First-principles data

1. HgBi2 (P-3m1), (10-10) surface, 11.7 Å film: v2-sregTM workfunction 4.20 eV
2. BaCu2Al (P63/mmc), (10-10) surface, 11.1 Å film: DFT (r2SCAN) (remark: doubtful) N(E) within ~0.2 eV of E_F 0.447 states/eV per atom
3. (10-11)-oriented AlCo2Cu2 surface (R-3m), 4.4 Å film: DFT (r2SCAN) magnetic moment 0.67 μB/atom
4. Al4C4RhTi7 (C2/m), close pair: DFT-PBEsol N(E) within ~0.4 eV of E_F 0.419 states/eV per atom, pair association energy (negative favors association) -0.650 eV